1. an extra Cl atom in amorphous Ta36Si14N50, mean over cells: r2SCAN on a learned potential's geometries (remark: a learned potential made the glass; too high, as those sites weren't relaxed in DFT) median energy of its other sites above the most stable 3.93 eV
2. one nitrogen atom introduced into the amorphous MoN structure, average over structural realizations: r2SCAN on a learned potential's geometries (remark: a learned potential made the glass; too high, as those sites weren't relaxed in DFT) median energy of its other sites above the most stable 3.16 eV
3. one carbon atom introduced into the amorphous Ta36Si14N50 structure, average over structural realizations: r2SCAN on a learned potential's geometries (remark: a learned potential made the glass; too high, as those sites weren't relaxed in DFT) median energy of its other sites above the most stable 3.04 eV
4. one hydrogen atom introduced into the amorphous WSi2 structure, average over structural realizations: r2SCAN on a learned potential's geometries (remark: a learned potential made the glass; too high, as those sites weren't relaxed in DFT) median energy of its other sites above the most stable 0.90 eV
5. one nitrogen atom introduced into the amorphous Ta36Si14N50 structure, average over structural realizations: r2SCAN on a learned potential's geometries (remark: a learned potential made the glass; too high, as those sites weren't relaxed in DFT) median energy of its other sites above the most stable 3.56 eV
6. one fluorine atom introduced into the amorphous Ru50Ta50 structure, average over structural realizations: r2SCAN on a learned potential's geometries (remark: a learned potential made the glass; too high, as those sites weren't relaxed in DFT) median energy of its other sites above the most stable 1.75 eV
7. one fluorine atom introduced into the amorphous Mo2C structure, average over structural realizations: r2SCAN on a learned potential's geometries (remark: a learned potential made the glass; too high, as those sites weren't relaxed in DFT) median energy of its other sites above the most stable 2.10 eV